Simulation summary

Compound  System  Theory  Remark  Result
hydroxylated α-cristobalite SiO2(101) (single silanols, 4.9 OH/nm²)  band of the antisymmetric Si-O stretch of O bonded to two Si (one mode per cell) at the reacting site before the step O-SiMe3* + MoO2Cl2 → O-MoO2Cl* + SiMe3Cl (earlier: SiMe3(NMe2) binds at O-H and loses NMe2 as HNMe2), cell covering 1.6 square nanometres  rev-vdW-DF2  -  avg. bond length (stretching bonds) 1.640 angstrom
clean 2×1-reconstructed Si(001) surface  band of the Ge-N stretch of NH2 bonded to Ge (mixed with the wag of NH2 bonded to Ge; one mode per cell) at the reacting site after the step NH3(g) → NH2* + H* (at neighbouring atoms of two dimers in one row (bare Ge and bare Ge)), cell covering 2.4 square nanometres  GGA-PBEsol  the product may have lower forms  avg. bond length (stretching bonds) 1.864 angstrom
β-Si3N4(0001) with 6.0 NH2/nm² and 6.0 NH/nm²  band of the symmetric N-H stretch of NH2 bonded to Hf (2 modes per cell) at the reacting site after the step N-Hf(NH2)(NEtMe)2* + NH3 → N-Hf(NH2)2(NEtMe)* + HNEtMe (earlier: Hf(NEtMe)4 binds at N-H and loses NEtMe as HNEtMe, then NH3 replaces the grafted group's NEtMe with NH2, releasing HNEtMe), cell covering 1.5 square nanometres  rev-vdW-DF2  the product may have lower forms  avg. bond length (stretching bonds) 1.022 angstrom
pristine Ru(0001)  band of the C-C stretch of CH bonded to two C and Ru (mixed with the bend of CH bonded to two C and Ru; the 2nd highest in wavenumber of 4 such; one mode per cell) at the reacting site after the step C5H5* → C5H4* + H* (earlier: Cp is adsorbed alone), cell covering 1.0 square nanometres  r²SCAN+rVV10  the product may have lower forms  avg. bond length (stretching bonds) 1.477 angstrom; Cartesian spring constant between the bonded atoms along the internuclear axis 17.8 eV/Å²; band composition (share of the assigned motion) 44 %
amorphous InGaZnO4 with 6.9 OH per nm²  band of the O-H stretch of OH bonded to Ga and Hf (one mode per cell) at the reacting site after the step O-H* + HfCl4 → O-HfCl3* + HCl, 1.2 nm² cell  GGA-PBEsol  one small patch, and a learned potential made the glass; the product may have lower forms  avg. bond length (stretching bonds) 0.975 angstrom
pristine Co(0001)  band of the C-H stretch of CH bonded to two C and Co (2 modes per cell) at the reacting site after the step aniline → NHPh* + H* (aniline dissociates at a bond to H), cell covering 0.8 square nanometres  rev-vdW-DF2  the product may have lower forms  avg. bond length (stretching bonds) 1.094 angstrom
amorphous HfO2 with 6.7 OH/nm²  band of the Hf-O stretch of OH bonded to Hf (mixed with the bend of OH bonded to Hf; 2 modes per cell) at the reacting site before the step O-H* + MoO2Cl2 → O-MoO2Cl* + HCl, cell covering 1.2 square nanometres  GGA-PBEsol  one small patch, and a learned potential made the glass  avg. bond length (stretching bonds) 2.013 angstrom
pristine α-Al2O3(0001)  band of the Hf-O stretch of O bonded to Al and Hf (mixed with the antisymmetric Al-O stretch of O bonded to three Al and Hf; Al-O stretch of O bonded to three Al and Hf; one mode per cell) at the reacting site after the step HfCl3* → HfCl2* + Cl* (earlier: HfCl4 dissociates at its bond to Cl), cell covering 1.4 square nanometres  rev-vdW-DF2  other bonds also changed, which the equation doesn't show; the product may have lower forms  avg. bond length (stretching bonds) 1.927 angstrom
Si0.5Ge0.5(100) surface with OH on the dimer Si and H on the dimer Ge, in a zigzag pattern along each row  band of the antisymmetric Hf-Cl stretch of Cl bonded to Hf (mixed with the motion of the slab's own bonds; 2 modes per cell) at the reacting site after the step O-H* + HfCl4 → O-HfCl3* + HCl, cell covering 1.2 square nanometres  GGA-PBEsol  one random arrangement of the alloy; the product may have lower forms  avg. bond length (stretching bonds) 2.314 angstrom